1. gas-phase abstraction Hf(N(CH3)2)4 + H → Hf(CH3NCH2)(N(CH3)2)3 + H2: r2SCAN-D4//ωB97X-D3(BJ) (remark: the same calculation in ωB97M-V missed its lab check on activation energies) doublet TS enthalpy relative to isolated reactants (T = 298 K) -21.4 kJ/mol
2. gas-phase oxidative addition IrCp(CO) + NH3 → IrH(NH2)Cp(CO): PW6B95-D3(BJ)//ωB97X-D3(BJ) (remark: the same calculation in ωB97M-V missed its lab check on activation energies; strong spin-orbit coupling is left out) activation enthalpy at 298 K relative to the separated reactants on the singlet surface -43.4 kJ/mol
3. the gas-phase protolysis Rh(acac)(cod) + HCOOH → Rh(HCOO)(cod) + Hacac, Hacac: acetylacetone (enol), acac: acetylacetonate, cod: 1,5-cyclooctadiene: PW6B95-D3(BJ)//ωB97X-D3(BJ) (remark: the same calculation in ωB97M-V missed its lab check on activation energies; the saddle lies below the separated products) activation enthalpy at 298 K relative to the separated reactants on the singlet surface -10.1 kJ/mol
4. gas-phase reaction cyclo[CH2CH2CH2CH2CH2CH2CHCH] → cyclo[CH2CH2CH2CH2CHCHCHCH] + H2: ωB97M-V//PBE0-D3(BJ) (remark: this method missed its lab check on main-group barriers) Eyring activation enthalpy at 298 K (single step) 277.6 kJ/mol
5. gas-phase abstraction MoH2Cp2 + CH3 → MoHCp2 + CH4: PW6B95-D3(BJ)//ωB97X-D3(BJ) (remark: the same calculation in ωB97M-V missed its lab check on activation energies) doublet TS enthalpy relative to isolated reactants (T = 298 K) 0.8 kJ/mol
6. gas-phase reaction Zr(CH3O)(MeCp)2(CH3) → Zr(cyclo[C(CH2)CHCHCHCH])(MeCp)(CH3) + CH3OH: r2SCAN+rVV10//PBE0-D3(BJ) (remark: the same calculation in ωB97M-V missed its lab check on main-group barriers; the saddle lies below the separated products) Eyring activation enthalpy at 298 K (single step) 172.8 kJ/mol
7. gas-phase reaction Ni(EtCp)2 + H2 → Ni(EtCp)H + EtCpH: ωB97M(2)//PBE0-D3(BJ) (remark: not checked against measurements; the saddle lies below the separated products; oxidative addition wasn't searched) one-step activation enthalpy at 298 K relative to the separated reactants 180.8 kJ/mol
8. gas-phase reaction SiH3Me + HF → SiH2MeF + H2: r2SCAN-D4//PBE0-D3(BJ) (remark: not checked against measurements; the barrier from the reactants' complex may be much higher) one-step activation enthalpy at 298 K relative to the separated reactants 103.4 kJ/mol
9. the gas-phase reaction NbHF4 → NbF3 + HF: ωB97M(2)//PBE0-D3(BJ) (remark: not checked against measurements; the products need a change of spin) one-step enthalpy of the transition state relative to the reactants at 298 K 223.3 kJ/mol
10. gas-phase reaction AlH2(CH2CHCH2) → AlH + CH3CHCH2: ωB97M(2)//PBE0-D3(BJ) (remark: the same calculation in ωB97M-V missed its lab check on main-group barriers) Eyring activation enthalpy at 298 K (single step) 127.6 kJ/mol
11. gas-phase formation of CH₃Si(CH₃)₂SiH₃ and H₂ from SiH(CH₃)₃ and SiH₄ by silylation: PW6B95-D3(BJ)//ωB97X-D3(BJ) (remark: not checked against measurements) activation enthalpy at 298 K relative to the separated reactants on the singlet surface 287.2 kJ/mol
12. gas-phase reaction Mo(NEtMe)6 + NH3 → Mo(NH2)(NEtMe)5 + HNEtMe: ωB97M-V//PBE0-D3(BJ) (remark: not checked against measurements; the barrier from the reactants' complex may be much higher) one-step activation enthalpy at 298 K relative to the separated reactants 256.7 kJ/mol, one-step free-energy barrier at T = 298 K and p = 1 bar, measured from the isolated reactants 314 kJ/mol, one-step free-energy barrier at T = 500 K and p = 1 bar, measured from the isolated reactants 352 kJ/mol, one-step free-energy barrier at T = 700 K and p = 1 bar, measured from the isolated reactants 388 kJ/mol
13. the gas-phase reaction AlEt3 + NH3 → AlEt2(NH2) + C2H6: PBE0-D3(BJ) (remark: not checked against measurements; the barrier from the reactants' complex may be much higher) one-step activation enthalpy at 298 K relative to the separated reactants -1.4 kJ/mol, activation entropy ΔS‡ at 298 K and 1 bar, elementary step, referenced to the isolated reactants -155 J/(mol K)
14. gas-phase reaction ZnMe(nPr) → ZnHMe + propene: r2SCAN-D4//PBE0-D3(BJ) (remark: not checked against measurements) one-step enthalpy of the transition state relative to the reactants at 298 K 165.6 kJ/mol
15. gas-phase reaction ZnH(NiPr2) → Zn + HNiPr2: PBE0-D3(BJ) (remark: not checked against measurements) one-step enthalpy of the transition state relative to the reactants at 298 K 248.0 kJ/mol, single-step entropy of activation, ΔS‡, at 298 K and 1 bar 1 J/(mol K)
16. the gas-phase ligand exchange SiH2Cl2 + SiH3N(CH3)2 → SiHCl2N(CH3)2 + SiH4: PBE0-D3(BJ)//ωB97X-D3(BJ) (remark: not checked against measurements; part of the path wasn't followed, so the barrier may be higher) activation enthalpy at 298 K relative to the separated reactants on the singlet surface 57.6 kJ/mol
17. gas-phase reaction Co(iPr-amd)3 + H2O → Co(OH)(iPr-amd)2 + HiPr-amd, iPr-amd: N,N'-diisopropylacetamidinato: ωB97M-V//PBE0-D3(BJ) (remark: not checked against measurements; spin-contaminated; the products need a change of spin; the barrier from the reactants' complex may be much higher) one-step activation enthalpy at 298 K relative to the separated reactants 82.7 kJ/mol, one-step free-energy barrier at T = 298 K and p = 1 bar, measured from the isolated reactants 129 kJ/mol, one-step free-energy barrier at T = 500 K and p = 1 bar, measured from the isolated reactants 161 kJ/mol, one-step free-energy barrier at T = 700 K and p = 1 bar, measured from the isolated reactants 193 kJ/mol
18. gas-phase reaction Sc(OEt)3 + H2O → Sc(OH)(OEt)2 + EtOH: ωB97M(2)//PBE0-D3(BJ) (remark: not checked against measurements; the saddle lies below the separated products; the reactants first form a complex; the barrier from the reactants' complex may be much higher) one-step activation enthalpy at 298 K relative to the separated reactants -70.7 kJ/mol
19. gas-phase reaction Al(CH3)Cl2 → AlCl + CH3Cl: ωB97M(2)//PBE0-D3(BJ) (remark: the same calculation in ωB97M-V missed its lab check on main-group barriers; the program warned about an electronic state) Eyring activation enthalpy at 298 K (single step) 438.9 kJ/mol
20. gas-phase ligand exchange Ru(acac)2(CO)2 + SiH2Cl2 → Ru(acac)Cl(CO)2 + SiH2ClOC(CH3)(CHC(CH3)(O)), acac: acetylacetonate: ωB97M-V//ωB97X-D3(BJ) (ωB97X-V for some structures) (remark: not checked against measurements; the saddle lies below the separated products) activation enthalpy at 298 K relative to the separated reactants on the singlet surface 72.7 kJ/mol
21. gas-phase ligand exchange Cu(iPr-amd) + SiH2Cl2 → CuCl + SiH2ClN(C(CH3)(NCH(CH3)2))(CH(CH3)2), iPr-amd: N,N'-diisopropylacetamidinate: PBE0-D3(BJ)//ωB97X-D3(BJ) (remark: not checked against measurements; the saddle lies below the separated products; a lower saddle may exist) activation enthalpy at 298 K relative to the separated reactants on the singlet surface -52.7 kJ/mol
22. the gas-phase reaction Pt(Me-amd)2 + H2O → Pt(OH)(Me-amd) + HMe-amd, Me-amd: N,N'-dimethylacetamidinato: PBE0-D3(BJ) (remark: not checked against measurements; the saddle lies below the separated products; the barrier from the reactants' complex may be much higher) one-step activation enthalpy at 298 K relative to the separated reactants 70.5 kJ/mol, activation entropy ΔS‡ at 298 K and 1 bar, elementary step, referenced to the isolated reactants -154 J/(mol K)
23. the gas-phase reaction Ba(OiPr)2 → Ba(OH)(OiPr) + propene: PBE0-D3(BJ) (remark: not checked against measurements) one-step enthalpy of the transition state relative to the reactants at 298 K 249.5 kJ/mol, single-step entropy of activation, ΔS‡, at 298 K and 1 bar 2 J/(mol K)
24. gas-phase reaction SiCl(CH3)3 → Si(CH2)(CH3)2 + HCl: optB88-vdW//PBE0-D3(BJ) (remark: the same calculation in ωB97M-V missed its lab check on main-group barriers; the saddle lies below the separated products) Eyring activation enthalpy at 298 K (single step) 278.1 kJ/mol
25. gas-phase oxidative addition Ru(C2H5)Cp(CO) + HCl → RuH(C2H5)CpCl(CO): PW6B95-D3(BJ)//ωB97X-D3(BJ) (remark: the same calculation in ωB97M-V missed its lab check on activation energies) activation enthalpy at 298 K relative to the separated reactants on the singlet surface 30.2 kJ/mol
26. MoOCl₂ + HCl abstraction channel of the gas-phase H + MoOCl₃ reaction: ωB97M-V//ωB97X-D3(BJ) (remark: this method missed its lab check on activation energies) enthalpy of activation at 298 K (triplet pathway, from separated reactants) 23.8 kJ/mol
27. gas-phase reaction Ti(NEtMe)(OMe)3 → Ti(NHMe)(OMe)3 + C2H4: r2SCAN-D4//PBE0-D3(BJ) (remark: not checked against measurements) one-step enthalpy of the transition state relative to the reactants at 298 K 262.5 kJ/mol
28. Zn(CH₂)(CH₃) + H₂ abstraction channel of the gas-phase H + Zn(CH₃)₂ reaction: PW6B95-D3(BJ)//ωB97X-D3(BJ) (remark: the same calculation in ωB97M-V missed its lab check on activation energies) doublet TS enthalpy relative to isolated reactants (T = 298 K) 25.2 kJ/mol
29. gas-phase reaction TeH(vinyl) → TeH2 + C2H2: ωB97M(2)//PBE0-D3(BJ) (remark: not checked against measurements) one-step enthalpy of the transition state relative to the reactants at 298 K 262.5 kJ/mol
30. gas-phase reaction NbCl5 + H2O → NbCl4(OH) + HCl: ωB97M(2)//PBE0-D3(BJ) (remark: not checked against measurements; the barrier from the reactants' complex may be much higher) one-step activation enthalpy at 298 K relative to the separated reactants 12.4 kJ/mol
31. the gas-phase reaction Ge(NEtMe)4 → GeH(NEtMe)3 + MeN=CHMe: r2SCAN-D4//PBE0-D3(BJ) (remark: not checked against measurements) one-step enthalpy of the transition state relative to the reactants at 298 K 265.8 kJ/mol
32. the gas-phase reaction S(NEtMe)2 → SH(NEtMe) + MeN=CHMe: CCSD(T)//PBE0-D3(BJ) (remark: not checked against measurements) one-step enthalpy of the transition state relative to the reactants at 298 K 379.5 kJ/mol